Calculated properties

- TaWCo8Cu2 (P-4m2), 1 + 1 superlattice: GGA-PBEsol (remark: doubtful: two programs disagree under PBEsol) extinction coefficient k at 589 nm 3.952, extinction coefficient k at 193 nm 2.462
- Cr2CN (#187), m/n superlattice, m = 1, n = 1: r2SCAN meta-GGA (remark: doubtful: two programs disagree under PBEsol) extinction coefficient k at 589 nm 4.283